Simulation summary

threefold-coordinated Si atom with one dangling bond and three O neighbours, near the interface between SiO2 and Si0.75Ge0.25(001) strained to the Si lattice, 3.6 Å into the amorphous SiO2 from interface 2
functional: HSE06 hybrid DFT
remark: one site in one model; shallow levels aren't counted
charge state stable throughout the band gap of Si0.75Ge0.25: 0.00 e

Si dangling bond (backed by two Si and one Ge) with added Cl near the interface of HfO2/SiO2 on Si0.75Ge0.25(001) strained to Si, 0.5 Å into the Si0.75Ge0.25 from interface 1, the upper (001) face of Si0.75Ge0.25 against SiO2
functional: r2SCAN meta-GGA
remark: one site in one model; shallow levels aren't counted; a lower structure may be missing
charge state stable throughout the band gap of Si0.75Ge0.25: 0.00 e